SnAsTe3 [P21/m] by optB88-vdW -> electronic density of states near the Fermi level (within about 0.2 eV) 0.510 states/eV per atom
monoclinic WSrAs3 [C2/m, No. 12] by DFT-HSE06 -> electronic density of states near the Fermi level (within about 0.2 eV) 0.270 states/eV per atom
cubic ZnMgSc6O2 [Fm-3m, No. 225] by DFT-HSE06 -> electronic density of states near the Fermi level (within about 0.2 eV) 0.411 states/eV per atom
tetragonal Mg5TiZr4 [P4/mmm, No. 123], biaxially strained by +1% in the (001) plane by HSE12 -> electronic density of states near the Fermi level (within about 0.2 eV) 0.307 states/eV per atom
monoclinic Mo4Ta2Ti [C2/m, No. 12] by DFT-r2SCAN -> electronic density of states near the Fermi level (within about 0.2 eV) 0.709 states/eV per atom
trigonal Re3S5Se [P3m1, No. 156] by optB86b-vdW+SOC -> electronic density of states near the Fermi level (within about 0.2 eV) 0.873 states/eV per atom
cubic SnInNb6 [Pm-3, No. 200] by v2-sregTM -> electronic density of states near the Fermi level (within about 0.2 eV) 1.510 states/eV per atom
monoclinic SnGe [C2/m, No. 12] by vdW-DF2 -> electronic density of states near the Fermi level (within about 0.2 eV) 0.041 states/eV per atom
rhombohedral BiGaCdTe [R3m, No. 160] by MS-PBEl -> electronic density of states near the Fermi level (within about 0.2 eV) 0.045 states/eV per atom
tetragonal ReNb8 [I4/mmm, No. 139], under an applied pressure of 8 GPa by DFT-PBEsol -> electronic density of states near the Fermi level (within about 0.2 eV) 1.031 states/eV per atom
hexagonal Ir6MoNb [P-6m2, No. 187], +2.4% [1-100] uniaxial strain, lateral dimensions fixed by DFT-r2SCAN (remark: doubtful: the average over energy may be far from the value at the Fermi level itself, and can even change the other way) -> electronic density of states near the Fermi level (within about 0.2 eV) 0.479 states/eV per atom
BaLaTi2O6 [P4/mmm], at 10 GPa by v2-sregTM -> electronic density of states near the Fermi level (within about 0.2 eV) 0.256 states/eV per atom
rhombohedral InTiBr6 [R-3, No. 148] by mBEEF -> electronic density of states near the Fermi level (within about 0.2 eV) 0.311 states/eV per atom
hexagonal InVO3 [P63/mmc, No. 194], in the VGaO3 lattice by DFT-r2SCAN -> electronic density of states near the Fermi level (within about 0.2 eV) 0.746 states/eV per atom, DOS spin polarization near EF 100 %, largest local spin magnetic moment μ_spin 1.943 μB
tetragonal FeLiSe2 [I-42d, No. 122] by DFT-HSE06 (remark: not the ground state) -> electronic density of states near the Fermi level (within about 0.2 eV) 0.202 states/eV per atom, DOS spin polarization near EF 100 %, largest local spin magnetic moment μ_spin 2.973 μB
Zr4C3 [R-3m] by DFT-PBEsol -> electronic density of states near the Fermi level (within about 0.2 eV) 0.326 states/eV per atom, Hill-averaged shear modulus GH 100.3 GPa, VRH-averaged elastic modulus E 249.9 GPa, elastic stiffness c11 378.0 GPa, elastic stiffness c12 88.36 GPa, elastic stiffness c13 69.05 GPa
orthorhombic Pd5Re [Cmmm, No. 65], biaxially strained by +1.2% in the (001) plane by optB88-vdW -> electronic density of states near the Fermi level (within about 0.2 eV) 0.939 states/eV per atom
trigonal Al4Fe3Mn2 [P-3m1, No. 164], under an applied pressure of 12 GPa by mBEEF (remark: doubtful: the cells may be in different spin or electronic states, so their differences needn't come from the stated change) -> electronic density of states near the Fermi level (within about 0.2 eV) 0.590 states/eV per atom, DOS spin polarization near EF -32.59 %, largest local spin magnetic moment μ_spin 2.379 μB
CrMn2AlB4 [Pmmm] by OFR2 -> electronic density of states near the Fermi level (within about 0.2 eV) 0.564 states/eV per atom
tetragonal Ta4HfC4P [I4/mmm, No. 139] by DFT-r2SCAN -> electronic density of states near the Fermi level (within about 0.2 eV) 0.324 states/eV per atom
trigonal Al6CuAgNi2 [P3m1, No. 156] by DFT-HSE06 -> electronic density of states near the Fermi level (within about 0.2 eV) 0.157 states/eV per atom
monoclinic WZrS3Se [Pm, No. 6], uniaxial strain ε = +3% along [001] by DFT-HSE06 -> electronic density of states near the Fermi level (within about 0.2 eV) 0.282 states/eV per atom
orthorhombic Ce2O2Cl5 [Cmmm, No. 65] by GAM -> electronic density of states near the Fermi level (within about 0.2 eV) 0.749 states/eV per atom
tetragonal Ga5Co4Rh [P4/mmm, No. 123], uniaxial strain ε = +1% along [001] by DFT-PBEsol -> electronic density of states near the Fermi level (within about 0.2 eV) 0.579 states/eV per atom, DOS spin polarization near EF 20.63 %, largest local spin magnetic moment μ_spin 0.191 μB, strain-induced change in total energy 0.639 meV/atom, uniaxial stress σ (positive in tension) 1.220 GPa